| formula | symmetry | case | method | remark | result |
|---|---|---|---|---|---|
| α-In2Se3 homobilayer (both tetrahedrally coordinated sides at the outer surfaces) switching from AbBcA BaCcB to AbBcA CbAaC by interlayer sliding | - | at -1% biaxial strain, sites lettered from the bottom, anions in capitals | r²SCAN+rVV10 | not checked against measurements; a layer's own planes slip at some shifts, so it may keep its form only by symmetry | shear DW energy (FK model) 0.685 eV/nm; Frenkel-Kontorova tensile soliton energy 1.272 eV/nm; domain wall width w_tensile (FK model) 6.70 nm |
| the reaction ScBr2* + H* → ScBr* + HBr* on Al/Sc-terminated Al3Sc(111) | - | - | r²SCAN+rVV10//rev-vdW-DF2 | the same calculation in rev-vdW-DF2 missed its lab check; no saddle was found on the path | barrier along the proposed path, relative to the separately adsorbed reactants 3.06 eV |
| the first transition state in the aqueous cleavage of the Ge-O bond of Ge(OH)F2-OGe(OH)3 (a cluster model of GeO2) by HF with H3O⁺ | - | 3 further explicit waters, etchant at 1 mol/L, its parts already together, associative path; at this point: Ge-F forms and H transfer | B3LYP-D4/C-PCM | - | length of the Ge–O bond to the leaving group 1.737 angstrom; unsigned wavenumber of the imaginary mode 58 cm^-1; interatomic distance r(Ge-F) for the developing bond 2.672 angstrom; angle between the forming bond and the leaving-group bond 80 deg |
| Si–N bond cleavage by HF together with H3O⁺ in the silicon nitride cluster model SiH(OH)2-NHSiH3 in aqueous solution | - | 3 further explicit waters, etchant at 1 mol/L, its parts already together, associative path | ωB97M-V/SMD//B3LYP-D4 | this method missed its lab check; ωB97M-V's Si-N barriers are far below those from measured etch rates | activation free energy at 25 °C (largest rise from the reactants or any earlier minimum) 24.5 kJ/mol; decadic logarithm of the Eyring–Polanyi rate per bond in s⁻¹ at 25 °C with the pre-formed etchant complex at 1 mol dm⁻³ 8.5 |
| CH2OH* → HCHO* + H* on the Sc/Si-terminated ScSi(010) surface (lattice constants c < a < b) | - | - | harmonic transition-state theory on rev-vdW-DF2 | this method missed its lab check on barriers | log₁₀ of the forward rate constant kf (s⁻¹) at 200 °C 7.1; log₁₀ of the forward rate constant kf (s⁻¹) at 300 °C 8.0; log₁₀ of the forward rate constant kf (s⁻¹) at 400 °C 8.6; 300 °C reverse rate constant per site at unit coverages, log10(k/s⁻¹) 0.4 |
| wurtzite-type GaN with scandium on 41.7% of the cation sites, segregated to every second (0001) plane | - | stress-free, Ga28Sc20N48 cell | DFT (r2SCAN) | not checked against measurements | open-circuit longitudinal sound velocity along the c axis 7.21 km/s |
| initially bare monoclinic HfO2(-111), then modified (O replaced by 2 F: 0.8 per nm²) | - | recoil ejection of HfF from the surface, kick along the outward normal to the group HfF as a whole with ligands that it shared with its neighbours, which has 5 Hf-O, 1 Hf-F and 1 F-Hf bonds to the surface and whose Hf lies 1.23 Å below the highest atom, 1.31 nm² cell at 0 K | HSE06 on r²SCAN geometries | not checked against measurements | rigid separation energy of neutral HfF from the surface (no atoms relaxed) 21.83 eV |
| TiP2 | Pnma | - | rev-vdW-DF2 | - | volume per atom 14 Å^3/atom |
| adsorbed TaI5 + adsorbed H → adsorbed TaI4 + adsorbed HI on Si-terminated TaSi2(10-12) | - | - | rev-vdW-DF2 | this method puts whole depositions too far uphill | reaction energy for separately adsorbed reactants and products 0.36 eV |
| gamma-indium(II) selenide | No. 160 | point defect H_Se, on the 3a site with 3 In neighbours at a mean 2.65 Å | r²SCAN+rVV10 with HSE06 band edges | a further charge may be stable; this method missed its lab check | most positive thermodynamically stable charge state 1 e; lowest stable charge state -1 e |
| a-InGaZnO (In:Ga:Zn = 5:1:6) | - | O atom (bonded to 1 In and 3 Zn; 3.00 Å from the defect) at an O vacancy holding one H (charge -1; as H on metal; the missing O was bonded to 1 In, 1 Ga and 1 Zn; nearest metals Ga at 1.8 Å, Zn at 2.1 Å, In at 2.7 Å, In at 3.0 Å and Zn at 3.0 Å) | DFT (r2SCAN) | not checked against measurements; a learned potential made the glass; it may ionize in a larger cell; metals trap two of the electrons, and in HSE06 such forms are almost never as stable as charge +1; includes a lasting rearrangement of the glass; without the cell's charged background, about 0.2 eV higher per unit of positive charge; with the core hole its sign may differ | O 1s binding energy shift in the initial-state approximation, relative to the O mean in the pristine film 0.21 eV; initial-state O 1s core-level shift (CLS) from the same atom's binding energy in the pristine structure 0.14 eV |
| elementary step MoOI2* + * → MoI2* + O* on Mo(321) | - | - | RPBE//rev-vdW-DF2 | this method puts whole depositions too far uphill; a bond is so stretched that an adsorbate may be little more than its pieces | reaction energy for separately adsorbed reactants and products -0.38 eV |
| an isolated pair of neutral B and F atoms | - | lowest electronic state found, relative to the separate atoms | scalar-relativistic MP2 | not checked against measurements | two-body interaction energy at 0.6 Å separation 69.21 eV; two-body interaction energy at 0.7 Å separation 31.14 eV; two-body interaction energy at 0.8 Å separation 10.95 eV; two-body interaction energy at 0.9 Å separation 0.473 eV; two-body interaction energy at 1 Å separation -4.757 eV; two-body interaction energy at 1.1 Å separation -7.151 eV |
| ZnO(10-10) (wurtzite, clean surface) | - | N atom (in C3H8N; bonded to 2 C, and to 2 Zn of the surface) of the adsorbed product of the step Hf(NEtMe)4 → Hf(NEtMe)3* + NEtMe*, coverage 0.75 per nm² | HSE06 ΔSCF on r²SCAN+rVV10 geometries | its lab check passed, but had no case like this; the product may have lower forms | N 1s BE (vs. E_vac of the adsorbate-free surface, one-point calibration to experiment) 402.86 eV |
| a-InGaZnO (In:Ga:Zn = 4:1:1) | - | In atom (bonded to 5 O at 2.05 to 2.31 Å), defect-free, quenched sample 1 | r²SCAN with semicore states | such values missed their lab check, which had only other elements; a learned potential made the glass | ¹¹⁵In C_Q 253 MHz |
| amorphous SiO2 film surface with an areal OH density of 4.1/nm² | - | reaction O-[C3H9Si]* + SiH2(NEt2)2 → O-SiH2(NEt2)* + [C3H9Si]NEt2 (SiH2(NEt2)2 = bis(diethylamino)silane) at a full inhibitor layer of (dimethylamino)trimethylsilane (bound by SiMe3(NMe2) + H* → SiC3H9* + C2H7N; 2.8 per nm²), less one molecule per cell,, 1.45 nm² cell, gas at 10 Pa | transition-state theory on r²SCAN+rVV10 | not checked against measurements; from a constrained structure, not a true saddle; one patch of a glass that a learned potential made; the slab has a lower form; with estimated vibrations | log10 of the net turnover frequency in s⁻¹ at 150 °C, neglecting competing reactions -21.5; log10 of the net turnover frequency in s⁻¹ at 250 °C, neglecting competing reactions -18.1; log10 of the net turnover frequency in s⁻¹ at 350 °C, neglecting competing reactions -15.8 |
| fluorinated α-Al2O3(0001), with 15.3 bridging F per nm² | - | recoil ejection of O from the surface, kick along the outward normal to the O atom, which has 4 O-Al bonds to the surface and lies 2.07 Å below the highest atom, 1.37 nm² cell at 0 K | r²SCAN+rVV10 on r²SCAN geometries | not checked against measurements | unrelaxed binding energy of O (cost of removal as a neutral atom, all atoms fixed) 10.53 eV |
| the gas-phase dissociation TaCl3(OMe)⁺ → TaCl2(OMe)⁺ + Cl | - | - | ωB97M-V//ωB97X-D3(BJ) | not checked against measurements | D(0 K) 4.70 eV |
| β-Si3N4(0001) surface terminated with 6.0 NH2 and 6.0 NH per nm² | - | band of the antisymmetric C-H stretch of CH3 bonded to N (the higher in wavenumber of 2 such; 3 modes per cell) at the reacting site after the step N-H* + SiMe2(NMe2)2 → N-SiMe(NMe2)2* + CH4, 1.5 nm² cell | r²SCAN+rVV10 | such values missed their lab check in r2SCAN+rVV10; the product may have lower forms | intensity-weighted band centre (harmonic) 3096 cm^-1; Morse-estimated fundamental ν01 2963 cm^-1; harmonic wavenumber after deuteration (H → D) 2289 cm^-1 |
| Zn/O co-substituted wurtzite Al0.75Sc0.25N (8.33% of cation sites Zn, 8.33% of anion sites O) | - | stress-free, one quasi-random Al32Sc12Zn4N44O4 cell | HSE06 on r²SCAN+rVV10 geometries | this method missed its lab check | theoretical energy gap (counting any defect levels) 4.4 eV |
| the gas-phase reaction SiClF3 → SiF3 + Cl | - | - | r²SCAN+rVV10//PBE0-D3(BJ) | - | ΔHr(T = 298 K) 482.6 kJ/mol |
| a-InGaO (In:Ga = 3:1) | - | O atom (bonded to 4 In; 3.52 Å from the defect) at an O vacancy holding two H (charge 0; as two H on metals; the missing O was bonded to 3 In; nearest metals In at 1.9 Å, In at 2.1 Å, In at 2.1 Å, In at 3.7 Å and In at 3.7 Å) | DFT (r2SCAN) | such values missed their lab check; a learned potential made the glass | oxygen-17 quadrupolar coupling C_Q 1.48 MHz; quadrupolar asymmetry parameter ηQ 0.35 |
| gaseous SnClI | - | name: chloroiodotin | ωB97X-D3(BJ) | - | ZPE 0.042 eV |
| clean C54-TiSi2(001) | - | surface Ti atom (bonded to 8 Si, and to O of the adsorbate; level with the adsorbate-free surface's top heavy atom; one of 2 alike) beside intact adsorbed CF3COOH, coverage 0.64 per nm² | PBEsol ΔSCF on r²SCAN+rVV10 geometries | its lab check passed, but had no case like this; the thin slab distorts; the surface is metastable, as it has a lower form; its calibration, in a metal, may not carry over | binding energy of the Ti 2p3/2 photoemission line (zero at the Fermi level, calibrated using one measured line) 453.89 eV |
| an N vacancy near the interface of Al2O3 on Al0.25Ga0.75N(0001) | - | 1.5 Å into the Al0.25Ga0.75N from interface 1, the Ga face, (0001), of Al0.25Ga0.75N against Al2O3, at a site bonded to 1 Al + 3 Ga | DFT (r2SCAN) | one site in one model; shallow levels aren't counted; the defect moves or rebonds away from this site | most stable defect charge state with the Fermi energy at the valence-band maximum of Al0.25Ga0.75N 3 e; stable charge state for the Fermi level at the Al0.25Ga0.75N conduction band minimum 1 e |
| ion-pair production in the gas phase (e + Fe(OH)2 → Fe(OH)⁺ + OH⁻ + e) | - | - | CCSD(T)//ωB97X-D3(BJ) | not checked against measurements | 0 K thermochemical threshold energy 10.51 eV |
| Ru/o-Hf0.5Zr0.5O2/Ru stack in short circuit ((111)-oriented Pca2_1 film, (0001)-oriented metal) | - | 6 cation planes thick, ordered alloy, hcp Ru strained to fit the film, abrupt single-domain model, polarization counted from cubic fluorite, with W in place of all the outermost cations and 1 O added for each outermost cation at its top interface, at the top electrode | PBEsol with a finer k-mesh on r²SCAN+rVV10 geometries | the same calculation in r2SCAN+rVV10 missed its lab check; includes any change in the interface's bonding | n-type Schottky barrier for P away from the electrode relative to P toward it 0.29 eV |
| Ge(111):H (1 H per top Ge) | - | etch step (*Ge)GeF3 + HF(g) → *GeH + GeF4(g) (HF breaking the last Ge-Ge back bond; once the site has reacted with 2 HF), 1.25 nm² cell | r²SCAN+rVV10 | its k-points omit Γ, so the gap may be too wide; may include the relief of strain in an etched pit; other bonds change too; the product probably lies well above its usual form | top of the slab's occupied states relative to vacuum at the end of the step, with any evolved gas removed -4.65 eV; slab LUMO energy vs. vacuum after reaction, with any gas-phase product removed -3.21 eV |
| zinc-blende aluminum monophosphide | - | point defect Si_Al, charge +1, no free-carrier scattering, 1e20 defects/cm³ | HSE06 (partly with r²SCAN force constants) + T-matrix and Boltzmann transport | the same calculation in r2SCAN missed its lab check on dopants that give free carriers; the defect's scattering is probably a little low | κL reduction at room temperature 16 %; defect-induced thermal resistivity at room temperature 1.8 m K/kW |
| peroxide O-O bond arising from self-trapping of holes (net charge +2) in the amorphous In2O3 network | - | on atoms within a few Å of an O site at the top of the valence band, originally bonded to In at 2.06 Å, In at 2.15 Å, In at 2.17 Å | HSE06 (relaxed in HSE06) | a learned potential made the glass; not checked against measurements, and a related check on crystals missed; one site in one model | correlation energy U -0.61 eV |
| wolfram | No. 229 | interstitial chlorine atom at the 1/2⟨111⟩ screw dislocation, Burgers vector 1/2⟨111⟩, line along ⟨111⟩, one defect per 8.2 Å of line | DFT (PBEsol) | the same calculation in r2SCAN missed its lab check | defect–dislocation binding energy, positive for attraction 4.12 eV |
| K + Ni system (two neutral atoms in free space) | - | lowest electronic state found, head-on collision, by centre-of-mass energy | scalar-relativistic PBE0 | not checked against measurements | r_min(E = 1000 eV) 0.502 angstrom; r_min(E = 3000 eV) 0.3347 angstrom |